Simulation summary

bare Au(111) slab, surface Au atom (bonded to 9 Au, and to Si of the adsorbate; 0.1 Å above the adsorbate-free surface's top heavy atom) beside the adsorbed product of the step SiH4 → SiH3* + H*, θ = 0.86 nm⁻² / PBEsol ΔSCF on r2SCAN+rVV10 geometries (remark: its lab check passed, but had no case like this; the real surface's full reconstruction is left out; the product may have lower forms) / BE(Au 4f7/2) relative to the Fermi edge with single-line experimental calibration: 84.22 eV / Au 4f7/2 CLS relative to the substrate component: 0.28 eV